Computed values

At the HSE06, on the structure from r2SCAN level, LaAlF6 [R-3m, #166] shows an electronic permittivity in HSE06 of 2.40.
At the HSE06, on the structure from r2SCAN level, ZnSnF4 [Pnna, #52] shows an electronic permittivity in HSE06 of 3.06.
According to HSE06, on the structure from r2SCAN+rVV10, SbS2 [C2/m, #12] has an electronic permittivity in HSE06 of 9.99.
According to HSE06, on the structure from r2SCAN+rVV10, irarsite (IrAsS) [P2_13, #198] has an electronic permittivity in HSE06 of 12.53.
At the HSE06, on the structure from r2SCAN level, KAsP2O7 [P2_1/c, #14] shows an electronic permittivity in HSE06 of 2.61.
At the HSE06, on the structure from r2SCAN+rVV10 level, TiWMoO8 [P2_1, #4] shows an electronic permittivity in HSE06 of 5.47.
At the HSE06, on the structure from r2SCAN level, Cs2HfWB2O9 [C222_1, #20] shows an electronic permittivity in HSE06 of 2.61.
According to HSE06, on the structure from r2SCAN, PoO2 [Pbca] has an electronic permittivity in HSE06 of 5.88.